crystal  space group  case  functional  remark  result
gas-phase electron-impact dissociative ionization CF₃OH + e⁻ → H⁺ + CF₃O + 2e⁻  -  parent molecule: trifluoromethanol  B2GP-PLYP-D3(BJ)//ωB97X-D3(BJ)  this method's mean absolute error is over its lab check's limit  thermochemical threshold energy at 0 K 18.54 eV
gas-phase reaction ReCl → Re + Cl  -  -  a collision-limit estimate on ωB97M-V//PBE0-D3(BJ)  not checked against measurements; a ground state's spin is unsure  log10 of an upper bound on the high-pressure rate constant in s⁻¹ (200 °C) -18.8; log10 of an upper bound on the high-pressure rate constant in s⁻¹ (300 °C) -13.0; log10 of an upper bound on the high-pressure rate constant in s⁻¹ (400 °C) -8.9
elementary step CCO* + * → C2* + O* on Ru(101̄1)  -  -  RPBE//rev-vdW-DF2  not checked against measurements  reaction energy (each species adsorbed separately) 0.18 eV
aqueous oxidation of the Si-H bond of SiH-H on an edge of a ten-atom cage cut from silicon and capped with H, as on a (100) face (a cluster model of silicon) by HO2⁻  -  3 additional explicit water molecules, 1 M etchant, stepwise oxidation  ωB97M-V/SMD//B3LYP-D4  this method missed its lab check; probably too high, as this functional overestimates saddles with a long O-O bond  Gibbs energy barrier at 25 °C (largest rise from the reactants or any minimum reached first) 77.1 kJ/mol; log10 of the Eyring rate per bond in s⁻¹ (25 °C, 1 mol/L of etchant) -0.7; log10 of the second-order Eyring rate constant per bond in L mol⁻¹ s⁻¹ (25 °C, dilute limit) -0.7
isolated system of one neutral argon atom and one neutral hafnium atom  -  for the lowest-energy unrestricted determinant found  scalar-relativistic ωB97M-V  unlike r2SCAN's  net number of unpaired spins (0.4 Å apart) 0.00; net number of unpaired spins (1 Å apart) 0.00; net number of unpaired spins (1.1 Å apart) 2; net number of unpaired spins (1.2 Å apart) 2; net number of unpaired spins (1.3 Å apart) 2; net number of unpaired spins (1.4 Å apart) 2
an isolated pair of neutral Li and Ge atoms  -  lowest electronic state found, relative to the separate atoms  scalar-relativistic CCSD(T)  not checked against measurements  interaction energy (0.07 Å apart) 11630.5 eV; interaction energy (0.1 Å apart) 6806.6 eV; interaction energy (0.125 Å apart) 4741.8 eV; interaction energy (0.15 Å apart) 3447.5 eV; interaction energy (0.2 Å apart) 1965.6 eV; interaction energy (0.25 Å apart) 1208.7 eV
(111)-oriented silicon with its outermost atoms capped 1:1 by CH₃  -  O atom (in H2O, which has no bond to the surface; bonded to 2 H) of reacted H2O2 (split into H2O (with no bond to the surface) and O (on Si)), at a coverage of 0.87/nm²  r2SCAN on r2SCAN+rVV10 geometries  other products may be lower  Bader charge of O (ground state) -1.24 e
Pb₂ZrTiO₆ (lead zirconate titanate 50/50)  R3m  Ga atom occupying a Pb lattice site, lattice site of multiplicity 3 and Wyckoff letter a, bonded to 9 O, bond lengths averaging 2.77 Å  DD-RSH-CAM  -  distance from the Ga atom to its nearest neighbour, O (charge +1) 1.87 Å; displacement of the Ga atom from the lattice site (charge +1) 1.42 Å; distance from the Ga atom to its nearest neighbour, O (charge -1) 2.12 Å; displacement of the Ga atom from the lattice site (charge -1) 0.27 Å
porous carbon-doped oxide (SiCOH) with a methyl-to-silicon ratio of 2:3 (Si₂₇C₁₈O₄₅H₅₄ supercell)  -  reaction Si-CH3 + NH3 → Si-NH2 + CH4 of one molecule with one Si-CH3 bond, for one representative 1.83 Å Si–C bond, attacked Si coordinated by 3 O and 1 C, leaving C by 3 H and 1 Si, at 110°, 110° and 112° to the breaking bond  r2SCAN+rVV10  this method missed its lab check on reaction energies; the glass is a bond-switching model  free energy of reaction (each gas at 1 bar, with the by-product removed to the gas, 25 °C) -0.65 eV; free energy of reaction (each gas at 1 bar, with the by-product removed to the gas, 400 °C) -0.62 eV; free energy of reaction (each gas at 1 bar, with the by-product removed to the gas, 900 °C) -0.56 eV
bare NiSi(010), in the setting Pnma, whose b is the shortest axis versus amorphous SiO2 with 4.1 OH per nm²  -  initial uptake of HfCl4 after the inhibitor (dimethylamino)trimethylsilane (100 Pa; a full layer wherever it stays), precursor at 10 Pa  transition-state theory on r2SCAN+rVV10 (no better than guessing on published processes)  this method missed its lab check on sticking probabilities; first steps on ideal surfaces, not a film's selectivity; one patch of a glass that a learned potential made; the slab has a lower form; this approach missed its lab check on selectivity; uptake on NiSi(010) may be too high; uptake on SiO2 may be too high  log10 of the uptake rate on NiSi(010) over that on SiO2 (150 °C) 13.7
Ir (iridium)  -  Ir-vacancy-assisted migration of Ir-site Re, path: the lowest for long-range travel  RPBE  a rival form or path lies close; the same calculation in PBEsol missed its lab check  migration volume (positive if pressure raises the barrier) 3.9 Å³; slope of the migration barrier with tensile biaxial strain in the (111) plane (minimum over orientations) -148 meV/%; slope of the migration barrier with tensile biaxial strain in the (111) plane (maximum over orientations) -96 meV/%; slope of the migration barrier with tensile strain under uniaxial stress along [100] (minimum over orientations) -175 meV/%; slope of the migration barrier with tensile strain under uniaxial stress along [100] (maximum over orientations) 33 meV/%
amorphous SiO2 with one OH group to six Si (modelled as Si36O75H6)  -  reaction Si-O + NH3 → Si-NH2 + H-O of one molecule with one Si-O bond, at one 1.62 Å bond picked as typical, with the attacked Si bonded to 4 O, and the leaving O to 2 Si at an angle of 137° to the bond  PBE0-D3(BJ) on r2SCAN+rVV10 geometries  the glass is a bond-switching model  calculated gap of the cell at Γ (before the molecule comes) 8.32 eV; calculated gap of the cell at Γ (with the molecule beside it, before it reacts) 6.68 eV; calculated gap of the cell at Γ (at the transition state) 6.83 eV; calculated gap of the cell at Γ (in the product) 7.23 eV